Calculations on trigonal NaSbTe2 (space group P-3m1) with r2SCAN+rVV10 yield a cell volume per atom of 31.2 Å³/atom. Calculations on the tetragonal Ta11Ru6Hg2 (001) surface (space group I4/mmm) with r²SCAN yield an adsorption energy of the undissociated O2 molecule with the r²SCAN meta-GGA of -0.53 eV. In experiments on ZrSiS (P4/nmm), the density is 4.96 g/cm³ (tetragonal, calculated from X-ray cell). Calculations on tetragonal zirconium silicon sulfide (space group P4/nmm) with GGA-PBEsol yield a D_calc of 5.06 g/cm^3, a formation energy ΔEcp relative to the most competing phases of -125 meV/atom and a DOS(EF) of 0.15 per eV per atom. Calculations on the trigonal KY2AgO4 (0001) surface (space group P-3m1) (against: InP) with band alignment (HSE06, as a correction to r2SCAN) (remark: about 3.5 eV less on a face of like energy) yield an E_CBM − E_CBM(InP) at the HSE06 level of 6.89 eV.